Computed values

[r²SCAN+rVV10] PbHI₃ (space group P1̄, triclinic): minimum hydrogen–iodine bond distance d_min = 1.67 angstrom, minimum lead–iodine bond distance d_min = 3.12 angstrom
[r²SCAN] FeSi₀.₂₃₃Rh₀.₇₆₇ (space group Pm3̄m, cubic), randomly substituted solid solution (remark: The cell didn't keep the structure that is given, since its atoms moved up to 1.5 Å from their sites and it was strained by 24%, so its values are those of a distorted form): cell volume per atom = 13.0 Å^3/atom
[HSE06] barium antimonate (space group P3̄1m, trigonal), point defect Sbᵢ (remark: further charges may be stable): charge-state transition level (+1/0) referenced to the VBM = 4.76 eV, charge-state transition level (+1/0) under the CBM = 0.07 eV
[r²SCAN] Sc2MnRh5B2 (space group P4/mbm), (110) surface, ending in half a plane of Mn over ScRh2: outward shift δz of outer Mn atoms with respect to mid-slab = -0.01 angstrom
[r²SCAN with HSE06 band edges] magnesium cyanamide (space group P6₃/mmc, hexagonal), point defect Al_Mg (remark: further charges may be stable): number of singly occupied orbitals in the +1 charge state = 0.00, number of singly occupied orbitals in the 0 charge state = 1, number of singly occupied orbitals in the -1 charge state = 0.00
[r²SCAN with HSE06 band edges] BeCdS₂ (space group Pna2₁, orthorhombic), point defect S_Cd: zero-phonon transition energy for hole capture by the q = -1 defect = 1.92 eV, relaxation energy for hole capture in charge state -1 = 0.77 eV, avg. phonon energy (h⁺ capture at q = -1) = 29 meV, lower bound on the Huang–Rhys factor S for hole capture in charge state -1 = 26.7, classical hole capture barrier from the configuration coordinate diagram (initial charge -1) = 0.43 eV, free-to-bound emission peak (radiative hole capture, initial q = -1) = 1.15 eV
[r²SCAN] Co₁₂P₇ (0001) (space group P6̄, hexagonal), terminated by Co₆P₄ over Co₆P₃: E_vac − EF = 4.84 eV
[r²SCAN] TaTi₄C₄ (001) (space group I4/m, tetragonal), terminated by TaTi4C4 over TaTi4C4: surface formation energy = 1.85 J/m²
[r²SCAN] m-zirconia, N_O–N_O center: metastable charge-state transition level (+1/0) referenced to the VBM = 2.17 eV, metastable charge-state transition level (0/-1) referenced to the VBM = 2.34 eV, metastable charge-state transition level (-1/-2) referenced to the VBM = 1.21 eV
[r²SCAN] SnBa₂ (space group Pnma, orthorhombic), hole trapped by its own lattice distortion (remark: no self-trapped carrier was found): self-trapping energy = 0.00 eV
[r²SCAN] Sc₂Ba₂O₅ (110) (space group C2/c, monoclinic), terminated by half a layer of O over O and Ba: outward shift δz of outer O atoms with respect to mid-slab = -0.42 angstrom
[HSE06] alpha-gallium nitride, V_Ga–Fᵢ center (remark: v_Ga–F_i(-4) may not be converged; v_Ga–F_i can rearrange into a lower defect; shallow levels aren't counted): minimum stable charge = -4 e
[r²SCAN+rVV10] SnZnCu₂Te₂Se₂ (001) (space group C2, monoclinic), terminated by half a layer of Zn over Te: surface energy γ̄ (mean of top and bottom surfaces) = 0.58 J/m², isotropic part of the mean tensile surface stress = 0.1 N/m
[r²SCAN+rVV10] epsilon-indium monoselenide, neutral point defect V_In, Wyckoff site 2h, x = 1/3, y = 2/3, z = 0.42, In-rich growth: formation energy E_f = 2.57 eV
[r²SCAN with HSE06 band edges] LiNbO3-type magnesium titanate (space group R3c, rhombohedral), point defect Li_Mg: free-to-bound emission linewidth at 300 K (electron capture in charge state 0) = 0.70 eV
[r²SCAN+rVV10] IrSbSe₄ (space group C2/m, monoclinic): ionization potential (IP) of the isolated layer = 5.65 eV, χ (monolayer) = 4.68 eV, monolayer thickness between outermost atomic centers = 2.99 angstrom, center-to-center distance between adjacent layers in the bulk = 5.84 angstrom, nearest atom-pair distance across the interlayer gap = 3.56 angstrom
[r²SCAN] CASN (101̄) (space group P2₁, monoclinic), terminated by N over Si: outward shift δz of outer N atoms with respect to mid-slab = -0.05 angstrom
[r²SCAN] TaInZn₂N₄ (010) (space group Pmn2₁, orthorhombic), terminated by Zn₂N₂ over InTaN: outward shift δz of outer Zn atoms with respect to mid-slab = -0.31 angstrom, outward shift δz of outer N atoms with respect to mid-slab = -0.06 angstrom
[r²SCAN+rVV10] LaAs2 (space group P21/c), (12-1) surface, ending in La over LaAs3: surface formation energy = 0.96 J/m²
[HSE06] zinc sulfide, diffusion of the Cl_S-V_S complex, zinc-blende, triply positive (remark: The guest and the vacancy have formal charges of one sign, so they may repel, and be kept together only by the definition; this method missed its lab check): migration energy for three-dimensional diffusion = 1.53 eV
[r²SCAN with HSE06 band edges] CaTa₂O₂₁P₆ (space group C2/m, monoclinic), point defect Ta_Ca (remark: further charges may be stable): 300 K emission peak width (FWHM) for capture of a VBM hole by the +2 charge state = 0.78 eV
[r²SCAN] fluorite-type CuAl2 (space group Fm-3m), (100) surface, ending in half a plane of Cu over 2 Al: azimuthally averaged tensile surface stress = 0.3 N/m
[r²SCAN] Zr2TiAl (space group Fm-3m), (111) surface, ending in half a plane of Ti over Zr: magnetic moment within the atomic spheres of the uppermost Ti atoms = 1.59 μB
[HSE06] ordered Hf₀.₅Zr₀.₅O₂ (space group Pc, monoclinic), F_O–Ti_Hf center, compositionally ordered alloy: Eb (energy cost of separating the pair) for EF = Ev + Eg/2 = 0.16 eV, Eb (energy cost of separating the pair) for n-type limit, EF = Ec = 0.18 eV, Eb (energy cost of separating the pair) for neutral defects = 2.06 eV
[HSE06] RbH₂I₃O₉ (space group P1, triclinic), point defect Cl_O, Wyck. 1a, frac. coords. 0.0 0.58 0.06: charge-state transition level (+1/0) referenced to the VBM = 2.66 eV, charge-state transition level (+1/0) under the CBM = 2.18 eV, charge-state transition level (0/-1) referenced to the VBM = 2.72 eV, charge-state transition level (0/-1) under the CBM = 2.12 eV
[DD-RSH-CAM] ordered Mg₀.₁₂₅Zn₀.₈₇₅Se (space group F4̄3m, cubic), point defect Al_Zn, at (x, y, z) = (0, 0.25, 0.25), Wyckoff 24g: charge-state transition level (+1/0) referenced to the VBM = 3.14 eV, charge-state transition level (+1/0) under the CBM = 0.02 eV
[r²SCAN] Al₂YGe₂ (101̄0) (space group P3̄m1, trigonal), terminated by AlGe over AlGe: E_vac − EF = 4.63 eV
[r²SCAN] TiCoP (space group Pnma), (001) surface, ending in Co over P: E_vac − EF = 4.19 eV
[r²SCAN] Ni₃P₂ (100) (space group C2/m, monoclinic), terminated by half a layer of Ni over P: E_vac − EF = 4.96 eV
[r²SCAN] diamond cubic silicon, Au_Si–P_Si center (remark: at or just beyond a band edge in HSE06): charge-state transition level (+2/+1) referenced to the VBM = -0.17 eV, charge-state transition level (-1/-2) referenced to the VBM = 0.99 eV
[HSE06] PbAs2O6 (space group P-31m), F on O's site: charge-state transition level (+1/-1) referenced to the VBM = 2.84 eV, charge-state transition level (+1/-1) under the CBM = 1.02 eV
[r²SCAN with HSE06 band edges] In2Si2O7 (space group C2/m), F on O's site, site 4i at 0.39 0 0.72, in the growth that favours it most (remark: further charges may be stable): E_form (EF at midgap) = -0.39 eV